{"formula": "monoclinic KCd2RhF8", "sg": "P2/m", "xc": "r²SCAN", "hole mass (along c) [m_e]": 7.8, "hole mass (along b) [m_e]": 40}
{"formula": "monoclinic Rb3ErTm2Te6", "sg": "C2/m", "xc": "r2SCAN+rVV10", "hole mass (along a) [m_e]": 0.37, "hole mass (along b) [m_e]": 0.37, "hole mass (normal to the ab plane) [m_e]": 2.7}
{"formula": "orthorhombic KTaP2O6(P2O7)", "sg": "P212121", "xc": "r²SCAN", "hole mass (along b) [m_e]": 7.8}
{"formula": "tetragonal Cd2ZrF8", "sg": "I-42m", "xc": "r²SCAN", "hole mass (in the ab plane) [m_e]": 3.0, "hole mass (along c) [m_e]": 4.9}
{"formula": "monoclinic C14H19BrO4", "sg": "P21", "xc": "r2SCAN+rVV10", "hole mass (along c) [m_e]": 1.5}
{"formula": "triclinic Ca3V10O25", "sg": "P1", "xc": "r2SCAN+U", "hole mass (along a) [m_e]": 47}
{"formula": "rhombohedral CsHf2(AsO4)3", "sg": "R-3c", "xc": "r²SCAN", "hole mass (in the ab plane) [m_e]": 11, "hole mass (along c) [m_e]": 10}
{"formula": "triclinic C16H12O5S", "sg": "P-1", "xc": "r2SCAN+rVV10", "hole mass (at 6° from c) [m_e]": 2.6, "hole mass (at 12° from the normal to the bc plane) [m_e]": 4.3}
{"formula": "MnGeBr4", "sg": "C2/m", "xc": "r2SCAN+U+rVV10", "hole mass (at 3° from the normal to the ab plane) [m_e]": 1.1, "hole mass (along b) [m_e]": 1.2, "hole mass (at 3° from a) [m_e]": 2.1}
{"formula": "triclinic C18H28Cl4N4O10S2Zn", "sg": "P-1", "xc": "r2SCAN+rVV10", "hole mass (along a) [m_e]": 1.8, "hole mass (at 2° from the normal to the ac plane) [m_e]": 30}
{"formula": "C9H9N5O3", "sg": "Cc", "xc": "r2SCAN+rVV10", "hole mass (along [10−1]) [m_e]": 3.5, "hole mass (at 5° from [101]) [m_e]": 21}
{"formula": "RbLiTlBi", "sg": "R3m", "xc": "r2SCAN+rVV10", "hole mass (in the ab plane) [m_e]": 0.59, "hole mass (along c) [m_e]": 0.28}